DFT results

[GGA-PBE] Pb3Zn3S2Se4 (space group P4mm): volume = 24.9 Å³/atom
[LDA] YPt3B (space group Pm-3m): volume = 15.4 Å³/atom
[PET-OMat-S (machine-learned potential)] NaCrMn3O8 (space group P-1): volume = 13.2 Å³/atom
[MS2] ordered Sn0.25Si0.25Ge0.5 (space group R3m): volume = 24.8 Å³/atom